Computed values

Q: What does harmonic transition-state theory on RPBE//rev-vdW-DF2 give for the reaction Rh(Me-amd)(CO)2* → Rh(CH3NC(CH3)NCH2)(CO)2* + H* on Rh(111) (Me-amd: N,N'-dimethylacetamidinate) (remark: a ligand is bound by another atom than usual)?
A: The log10 of the forward rate constant in s⁻¹ at 200 °C is 10.9, the log10 of the forward rate constant in s⁻¹ at 300 °C is 11.5 and the log10 of the forward rate constant in s⁻¹ at 400 °C is 11.9.

Task: estimate the harmonic transition-state theory on optB88-vdW//rev-vdW-DF2 result for the reaction (CH3)2NNH2* → N(CH3)2* + NH2* on Mo(110) precovered with 8.0 Cl per nm² (1.12 nm² cell) (remark: the same calculation in rev-vdW-DF2 missed its lab check on clean surfaces' barriers; the layer rearranges into a higher form than its reference, and a lower one may exist; the barrier may be too high, as the path starts above the reactants' lowest state; may be too fast, as any rise to the separated fragments isn't counted).
Answer: log10 of the forward rate constant in s⁻¹ at 200 °C 3.6, log10 of the forward rate constant in s⁻¹ at 300 °C 5.1 and log10 of the forward rate constant in s⁻¹ at 400 °C 6.2

Q: What does harmonic transition-state theory on optB88-vdW//rev-vdW-DF2 give for the reaction Co(Me-amd)2* + H* → Co(Me-amd)* + HMe-amd* on Co/Si-terminated CoSi2(110) (HMe-amd: N,N'-dimethylacetamidine, Me-amd: N,N'-dimethylacetamidinate) (remark: the same calculation in rev-vdW-DF2 missed its lab check on barriers; the saddle is only one stage's, and another may be higher; DFT didn't follow the whole path)?
A: The log10(kf/s⁻¹) at 200 °C, per site at unit coverages is 1.6, the log10(kf/s⁻¹) at 300 °C, per site at unit coverages is 3.7, the log10(kf/s⁻¹) at 400 °C, per site at unit coverages is 5.2 and the lg(k_rev/s⁻¹) at 300 °C, site-normalised, unit coverages is -15.2.

Task: estimate the harmonic transition-state theory on RPBE//rev-vdW-DF2 result for the NiHCl* + H* -> NiCl* + H₂* step on the Al-terminated Ni₂Al₃(101̄1) slab (remark: the saddle is only one stage's, and another may be higher; DFT didn't follow the whole path).
Answer: log10(kf/s⁻¹) at 200 °C, per site at unit coverages 4.9, log10(kf/s⁻¹) at 300 °C, per site at unit coverages 6.4, log10(kf/s⁻¹) at 400 °C, per site at unit coverages 7.5 and lg(k_rev/s⁻¹) at 300 °C, site-normalised, unit coverages 8.5

Q: What does harmonic transition-state theory on r2SCAN+rVV10//rev-vdW-DF2 give for the reaction N2H4* → NH2NH* + H* on Ru(0001) precovered with 1.3 chd per nm² (1.59 nm² cell, chd: 1,3-cyclohexadiene) (remark: the same calculation in rev-vdW-DF2 missed its lab check on clean surfaces' barriers; the search may have missed a lower arrangement of the layer)?
A: The log10 of the forward rate constant in s⁻¹ at 200 °C is 6.9, the log10 of the forward rate constant in s⁻¹ at 300 °C is 8.1, the log10 of the forward rate constant in s⁻¹ at 400 °C is 8.9 and the lg(k_rev/s⁻¹) at 300 °C, site-normalised, unit coverages is -0.6.

Task: estimate the harmonic transition-state theory on RPBE//rev-vdW-DF2 result for the reaction Ti(CH3CH(CH3)O)2* → Ti(CH3CH(CH2)O)(CH3CH(CH3)O)* + H* on Si/Ti-terminated C54-TiSi2(131) (axes a < b < c) (remark: the barrier may be too low, as DFT didn't follow the whole path).
Answer: log10 of the forward rate constant in s⁻¹ at 200 °C 3.8, log10 of the forward rate constant in s⁻¹ at 300 °C 5.3, log10 of the forward rate constant in s⁻¹ at 400 °C 6.3 and lg(k_rev/s⁻¹) at 300 °C, site-normalised, unit coverages 9.9

Task: estimate the harmonic transition-state theory on optB88-vdW//rev-vdW-DF2 result for ZrI₄* + SiCl₃* → ZrI₃* + SiCl₃I* over Si-terminated ZrSi₂(021), with the axes ordered c < a < b (remark: the same calculation in rev-vdW-DF2 missed its lab check on barriers; only an estimate, as no saddle converged).
Answer: log10(kf/s⁻¹) at 200 °C, per site at unit coverages 2.6, log10(kf/s⁻¹) at 300 °C, per site at unit coverages 4.3, log10(kf/s⁻¹) at 400 °C, per site at unit coverages 5.5 and lg(k_rev/s⁻¹) at 300 °C, site-normalised, unit coverages 12.4

Q: What does harmonic transition-state theory on rev-vdW-DF2 give for the reaction OH* → H* + O* on Ru/Si-terminated CsCl-type RuSi(110) precovered with 12.3 Si per nm² (A = 0.97 nm²) (remark: this method missed its lab check on clean surfaces' barriers)?
A: The log10 of the forward rate constant in s⁻¹ at 200 °C is 7.0, the log10 of the forward rate constant in s⁻¹ at 300 °C is 8.0, the log10 of the forward rate constant in s⁻¹ at 400 °C is 8.7 and the lg(k_rev/s⁻¹) at 300 °C, site-normalised, unit coverages is -2.8.

Task: estimate the harmonic transition-state theory on optB88-vdW//rev-vdW-DF2 result for the reaction N2H4* → NH2NH* + H* on Ir(211) precovered with 1.6 hfac per nm² (1.82 nm² cell, hfac: hexafluoroacetylacetonate) (remark: the same calculation in rev-vdW-DF2 missed its lab check on clean surfaces' barriers).
Answer: log10 of the forward rate constant in s⁻¹ at 200 °C 3.4, log10 of the forward rate constant in s⁻¹ at 300 °C 5.1, log10 of the forward rate constant in s⁻¹ at 400 °C 6.2 and lg(k_rev/s⁻¹) at 300 °C, site-normalised, unit coverages 3.9

Task: estimate the harmonic transition-state theory on rev-vdW-DF2 result for the reaction CH3CH(CH3)NCHCHNC(CH2)CH3* → CH3C(CH2)NCHCHNC(CH3)CH3* + H* on Al-terminated NiAl(100) (remark: this method missed its lab check on barriers).
Answer: log10 of the forward rate constant in s⁻¹ at 200 °C 8.6, log10 of the forward rate constant in s⁻¹ at 300 °C 9.4, log10 of the forward rate constant in s⁻¹ at 400 °C 9.9, lg(k_rev/s⁻¹) at 300 °C, site-normalised, unit coverages 6.1 and reactive sticking coefficient at 300 °C (log10) 0.0

Q: What does harmonic transition-state theory on r2SCAN+rVV10//rev-vdW-DF2 give for the elementary step SiH₂I₂* → SiH₂I* + I* on CoSi(100) (Co/Si termination, CH₂CHCH₂ precoverage 3.4 nm⁻²) (A = 1.17 nm²) (remark: the same calculation in rev-vdW-DF2 missed its lab check on clean surfaces' barriers; the layer rearranges into a higher form than its reference, and a lower one may exist; it may split as it lands; the barrier may be too high, as the path starts above the reactants' lowest state; the slab's lower magnetic state isn't used)?
A: The log10 of the forward rate constant in s⁻¹ at 200 °C is 4.8, the log10 of the forward rate constant in s⁻¹ at 300 °C is 6.2 and the log10 of the forward rate constant in s⁻¹ at 400 °C is 7.1.

Q: What does harmonic transition-state theory on r2SCAN+rVV10//rev-vdW-DF2 give for SiH₂CH₃* dissociation to SiHCH₃* + H* over Si-terminated HfSi(210) (lattice constants b < c < a) (remark: the same calculation in rev-vdW-DF2 missed its lab check on barriers)?
A: The log10 of the forward rate constant in s⁻¹ at 200 °C is 10.4, the log10 of the forward rate constant in s⁻¹ at 300 °C is 10.9, the log10 of the forward rate constant in s⁻¹ at 400 °C is 11.3 and the lg(k_rev/s⁻¹) at 300 °C, site-normalised, unit coverages is 11.9.

Q: What does harmonic transition-state theory on optB88-vdW//rev-vdW-DF2 give for the reaction Ni(Me-amd)2* → Ni(CH3NC(CH3)NCH2)(Me-amd)* + H* on Ni/Si-terminated NiSi(111) precovered with 2.6 H per nm² (1.54 nm² cell, Me-amd: N,N'-dimethylacetamidinate) (remark: the same calculation in rev-vdW-DF2 missed its lab check on clean surfaces' barriers; may be too fast, as any rise to the separated fragments isn't counted)?
A: The log10 of the forward rate constant in s⁻¹ at 200 °C is 2.1, the log10 of the forward rate constant in s⁻¹ at 300 °C is 4.0, the log10 of the forward rate constant in s⁻¹ at 400 °C is 5.3 and the log10 of the unblocked reaction probability per gas-surface encounter at 300 °C (no blocking by the layer) is 0.0.

Task: estimate the harmonic transition-state theory on RPBE//rev-vdW-DF2 result for the reaction SiH2I2* → SiH2I* + I* on Si-terminated PtSi(011) (axes b < a < c) precovered with 3.8 CH3 per nm² (1.58 nm² cell) (remark: the reactant is unbound in this method, so this means little).
Answer: log10 of the forward rate constant in s⁻¹ at 200 °C 9.1, log10 of the forward rate constant in s⁻¹ at 300 °C 9.7 and log10 of the forward rate constant in s⁻¹ at 400 °C 10.1

Q: What does harmonic transition-state theory on RPBE//rev-vdW-DF2 give for the reaction Mo((CH3)3CN)2(N(CH3)2)2* + H* → Mo((CH3)3CN)2(N(CH3)2)* + HN(CH3)2* on Si-terminated tetragonal MoSi2(112) precovered with 4.8 H per nm² (A = 1.65 nm²) (remark: the surface itself rearranges; may be too fast, as any rise to the separated fragments isn't counted)?
A: The log10(kf/s⁻¹) at 200 °C, per site at unit coverages is 4.8, the log10(kf/s⁻¹) at 300 °C, per site at unit coverages is 6.4 and the log10(kf/s⁻¹) at 400 °C, per site at unit coverages is 7.6.

Task: estimate the harmonic transition-state theory on rev-vdW-DF2 result for dissociation of adsorbed AlCl₂F into AlCl₂* and F* on the Al/Ir-terminated (110) surface of IrAl at a F precoverage of 11.7 nm⁻² (A = 1.02 nm²) (remark: this method missed its lab check on clean surfaces' barriers; the surface itself rearranges; an adsorbed state may be short-lived; the layer has a lower arrangement that the search missed; the layer rearranges into a higher form than its reference, and a lower one may exist; may include a further rebuilding of the surface; only an estimate, as no saddle converged; may be too fast, as any rise to the separated fragments isn't counted).
Answer: log10 of the forward rate constant in s⁻¹ at 200 °C -2.5, log10 of the forward rate constant in s⁻¹ at 300 °C 0.3 and log10 of the forward rate constant in s⁻¹ at 400 °C 2.2

Task: estimate the harmonic transition-state theory on RPBE//rev-vdW-DF2 result for the reaction NH* → H* + N* on Al/Cu-terminated θ-CuAl2(101).
Answer: log10 of the forward rate constant in s⁻¹ at 200 °C -0.6, log10 of the forward rate constant in s⁻¹ at 300 °C 1.8 and log10 of the forward rate constant in s⁻¹ at 400 °C 3.5

Task: estimate the harmonic transition-state theory on optB88-vdW//rev-vdW-DF2 result for the reaction ScCp2Cl* → Sc(cyclo[CCHCHCHCH])CpCl* + H* on Sc/Si-terminated ScSi(010) (axes c < a < b) (remark: the same calculation in rev-vdW-DF2 missed its lab check on barriers).
Answer: log10 of the forward rate constant in s⁻¹ at 200 °C 7.7, log10 of the forward rate constant in s⁻¹ at 300 °C 8.6, log10 of the forward rate constant in s⁻¹ at 400 °C 9.3, lg(k_rev/s⁻¹) at 300 °C, site-normalised, unit coverages 2.6 and reactive sticking coefficient at 300 °C (log10) 0.0

Q: What does harmonic transition-state theory on optB88-vdW//rev-vdW-DF2 give for Co(PF₃)₃(a) → Co(PF₃)₂(a) + PF₃(a) on the cobalt (0001) surface (remark: the same calculation in rev-vdW-DF2 missed its lab check on barriers; a bond is so stretched that an adsorbate may be little more than its pieces; a ligand is bound by another atom than usual)?
A: The log10 of the forward rate constant in s⁻¹ at 200 °C is 8.4, the log10 of the forward rate constant in s⁻¹ at 300 °C is 9.1, the log10 of the forward rate constant in s⁻¹ at 400 °C is 9.6 and the lg(k_rev/s⁻¹) at 300 °C, site-normalised, unit coverages is 7.6.

Task: estimate the harmonic transition-state theory on optB88-vdW//rev-vdW-DF2 result for the reaction Al(CH₃CH(CH₂)CH₃)2* + ZrCl₄* → Al(CH₃CH(CH₂)CH₃)2Cl* + ZrCl₃* on Al-terminated D023-ZrAl₃(110) (remark: the same calculation in rev-vdW-DF2 missed its lab check on barriers; further bonds break past the saddle).
Answer: log10(kf/s⁻¹) at 200 °C, per site at unit coverages 2.0, log10(kf/s⁻¹) at 300 °C, per site at unit coverages 3.9, log10(kf/s⁻¹) at 400 °C, per site at unit coverages 5.2 and lg(k_rev/s⁻¹) at 300 °C, site-normalised, unit coverages 8.9

Task: estimate the harmonic transition-state theory on rev-vdW-DF2 result for the reaction Ti(HN(CH3)2)(N(CH3)2)Cp(NH)* → Ti(N(CH3)2)Cp(NH)* + HN(CH3)2* on N/Ti-terminated TiN(100) (remark: this method missed its lab check on barriers).
Answer: log10 of the forward rate constant in s⁻¹ at 200 °C 10.4, log10 of the forward rate constant in s⁻¹ at 300 °C 11.0, log10 of the forward rate constant in s⁻¹ at 400 °C 11.4 and lg(k_rev/s⁻¹) at 300 °C, site-normalised, unit coverages -0.9

Task: estimate the harmonic transition-state theory on rev-vdW-DF2 result for the reaction H2* → 2 H* on Al-terminated Al3Ti(110) precovered with 21.4 H per nm² (A = 1.4 nm²) (remark: this method missed its lab check on clean surfaces' barriers; the barrier may be too high, as the path starts above the reactants' lowest state; the layer rearranges into a higher form than its reference, and a lower one may exist; DFT didn't follow the whole path).
Answer: log10 of the forward rate constant in s⁻¹ at 200 °C -4.9, log10 of the forward rate constant in s⁻¹ at 300 °C -2.3, log10 of the forward rate constant in s⁻¹ at 400 °C -0.4 and log10 of the unblocked reaction probability per gas-surface encounter at 300 °C (no blocking by the layer) -14.7

Q: What does harmonic transition-state theory on RPBE//rev-vdW-DF2 give for the reaction Al(dmap)I2* → Al(dmap)I* + I* on Al/Cu-terminated η2-CuAl(001) (axes b < c < a) (dmap: 1-dimethylamino-2-propoxide)?
A: The log10 of the forward rate constant in s⁻¹ at 200 °C is 9.0, the log10 of the forward rate constant in s⁻¹ at 300 °C is 9.6, the log10 of the forward rate constant in s⁻¹ at 400 °C is 10.1, the lg(k_rev/s⁻¹) at 300 °C, site-normalised, unit coverages is 5.7 and the reactive sticking coefficient at 300 °C (log10) is -3.7.

Task: estimate the harmonic transition-state theory on rev-vdW-DF2 result for HfBr₄* + H* -> HfBr₃* + HBr* on Hf/N-terminated HfN (100) (remark: this method missed its lab check on barriers; freeing the products takes more than this barrier; a reactant or product has no intact minimum).
Answer: log10(kf/s⁻¹) at 200 °C, per site at unit coverages -20.3, log10(kf/s⁻¹) at 300 °C, per site at unit coverages -14.3 and log10(kf/s⁻¹) at 400 °C, per site at unit coverages -10.1

Task: estimate the harmonic transition-state theory on r2SCAN+rVV10//rev-vdW-DF2 result for the reaction SiHCl3* → SiHCl2* + Cl* on Si-terminated MnP-type RhSi(011) (axes b < a < c) precovered with 3.8 PF3 per nm² (A = 1.58 nm²) (remark: the same calculation in rev-vdW-DF2 missed its lab check on clean surfaces' barriers; may be too fast, as any rise to the separated fragments isn't counted).
Answer: log10 of the forward rate constant in s⁻¹ at 200 °C -2.5, log10 of the forward rate constant in s⁻¹ at 300 °C 0.0, log10 of the forward rate constant in s⁻¹ at 400 °C 1.8 and log10 of the unblocked reaction probability per gas-surface encounter at 300 °C (no blocking by the layer) -12.4

Q: What does harmonic transition-state theory on optB88-vdW//rev-vdW-DF2 give for the reaction SiH2Cl2* → SiHCl2* + H* on Si-terminated TaSi2(10-12) precovered with 6.5 I per nm² (1.53 nm² cell) (remark: the same calculation in rev-vdW-DF2 missed its lab check on clean surfaces' barriers; the surface itself rearranges; an adsorbed state may be short-lived; it may split as it lands; the barrier may be too high, as the path starts above the reactants' lowest state; the layer rearranges into a higher form than its reference, and a lower one may exist; the search may have missed a lower arrangement of the layer)?
A: The log10 of the forward rate constant in s⁻¹ at 200 °C is -17.5, the log10 of the forward rate constant in s⁻¹ at 300 °C is -12.4 and the log10 of the forward rate constant in s⁻¹ at 400 °C is -8.8.

Q: What does harmonic transition-state theory on RPBE//rev-vdW-DF2 give for CH₃NH₂(a) → CH₃(a) + NH₂(a) on the platinum (111) surface?
A: The log10 of the forward rate constant in s⁻¹ at 200 °C is -11.4, the log10 of the forward rate constant in s⁻¹ at 300 °C is -7.1, the log10 of the forward rate constant in s⁻¹ at 400 °C is -4.2, the lg(k_rev/s⁻¹) at 300 °C, site-normalised, unit coverages is -3.3 and the reactive sticking coefficient at 300 °C (log10) is -18.9.

Task: estimate the harmonic transition-state theory on rev-vdW-DF2 result for the reaction Ru(CO)₅* → Ru(CO)₄* + CO* on Al-terminated RuAl(100) whose surface already holds 5.0 C₂H₅ per nm² (A = 1.61 nm²) (remark: this method missed its lab check on clean surfaces' barriers; may be too fast, as any rise to the separated fragments isn't counted).
Answer: log10 of the forward rate constant in s⁻¹ at 200 °C 0.2, log10 of the forward rate constant in s⁻¹ at 300 °C 2.4, log10 of the forward rate constant in s⁻¹ at 400 °C 4.0 and log10 of the unblocked reaction probability per gas-surface encounter at 300 °C (no blocking by the layer) -12.6

Q: What does harmonic transition-state theory on RPBE//rev-vdW-DF2 give for the MoI₂* + H* -> MoI* + HI* step on the Si-terminated Mo₅Si₃(110) slab (remark: the path's real top is probably higher; only an estimate, as no saddle converged)?
A: The log10(kf/s⁻¹) at 200 °C, per site at unit coverages is -12.5, the log10(kf/s⁻¹) at 300 °C, per site at unit coverages is -7.9, the log10(kf/s⁻¹) at 400 °C, per site at unit coverages is -4.6 and the lg(k_rev/s⁻¹) at 300 °C, site-normalised, unit coverages is 13.1.